W2CrRuN4 (space group P3m1) / SevenNet-0 (machine-learned potential) / lowest zone-center optical phonon frequency (negative if imaginary) -70.46 cm^-1
Cu2CdGeS2Se2 (space group C2) / MACE-MPA-0 (machine-learned potential) / lowest zone-center optical phonon frequency (negative if imaginary) 53.91 cm^-1
BiBr2I (space group C2/m) / rev-vdW-DF2 / lowest zone-center optical phonon frequency (negative if imaginary) 30.22 cm^-1
FePd3B4 (space group Pmm2) / MACE-MPA-0 (machine-learned potential) / lowest zone-center optical phonon frequency (negative if imaginary) 67.59 cm^-1
IrSbTe (space group Pmn2_1) / MACE-MPA-0 (machine-learned potential) / lowest zone-center optical phonon frequency (negative if imaginary) 79.19 cm^-1
Co2Cu3Al3 (space group Pmmm) / DFT (r2SCAN) (remark: doubtful) / lowest zone-center optical phonon frequency (negative if imaginary) 106.2 cm^-1
CaPbHfNbO6 (space group P4/nmm) / MACE-MPA-0 (machine-learned potential) / lowest zone-center optical phonon frequency (negative if imaginary) -169.5 cm^-1
RuZrNbN2 (space group R3m) / PET-OMat-S (machine-learned potential) / lowest zone-center optical phonon frequency (negative if imaginary) 86.71 cm^-1